DFT results

Formula; Space group; measured; Functional; Remark; Calculated bandgap [eV]
Nd14Ti15O39S12; C2; -; DFT (r2SCAN); 4f levels left out; 1.2
Ho4O5Br2; No. 115; -; r2SCAN+D4; 4f levels left out; 3.2
CaHBO3; No. 4; -; hybrid DFT (HSE06); -; 6.5
KIO3; Pna21; KIO3 (P1): optical gap 4.02 eV (single crystal, 298 K, optical absorption edge); G0W0 with spin-orbit coupling; -; 5.3
NaNbO3; R3c; NaNbO3 (Pbcm): band gap 3.48 eV; DD-r2SCANH with spin-orbit coupling; -; 5.0
LiAgI2; P4/mmm; -; hybrid DFT (HSE06); -; 1.8
strontium beryllium oxide SrBe3O4; No. 190; -; hybrid DFT (HSE06); -; 5.7
Li3LuF6; P312; -; r2SCAN+rVV10; -; 7.8
potassium magnesium rhodium fluoride KMgRhF6; No. 149; -; hybrid DFT (HSE06); -; 4.6
barium lead titanium oxide BaPbTi2O6; No. 38; -; hybrid DFT (HSE06); -; 3.7
cesium niobium molybdenum oxide CsNbMoO6; No. 9; -; DFT (r2SCAN); -; 3.1
Ti-In compound TiIn3; No. 139; -; DFT (r2SCAN); -; 0.0